Simulation summary

PET-OMat-S (machine-learned potential) predicts that HfZrNb4 in F-43m has an energy of formation of 0.05 eV per atom.
PBE predicts that In₈PAs₇ in R3 has an energy of formation of -0.13 eV per atom.
MACE-MPA-0 (machine-learned potential) predicts that CuLi₂Sb in Fm-3m has an energy of formation of -0.30 eV per atom.
SevenNet-0 (machine-learned potential) predicts that PbBi₂RuO₆ in Pmm2 (remark: doubtful: it relaxed to a cell whose proportions differ from the given one's by over 8%) has an energy of formation of -0.97 eV per atom.
PET-MAD-S 1.6 (machine-learned potential) predicts that GaScN₂ in P4/mmm has an energy of formation of -1.14 eV per atom.
r2SCAN gives CrMoN₂ in Cc (remark: doubtful: it includes the strain energy of another functional's geometry) an energy of formation of -0.49 eV per atom.
PBE+U gives EuOs4Sb12 in Im-3 an energy of formation of -0.15 eV per atom.
PBE+D3(BJ) predicts that HfSSe in P-3m1 (P-3m1 site ordering, fraction of unlike pairs = 38%) has an energy of formation of -1.52 eV per atom.
revPBE gives CuIn₄ in I4/mmm (remark: doubtful: it includes the strain energy of another functional's geometry) an energy of formation of 0.06 eV per atom.
PBE gives PbHgS₂ in P3m1 an energy of formation of -0.23 eV per atom.
rev-vdW-DF2 gives ZrWSn2S4 in P-6m2 an energy of formation of -0.90 eV per atom.
MACE-MPA-0 (machine-learned potential) gives In4GeO8 in C2/m an energy of formation of -1.66 eV per atom.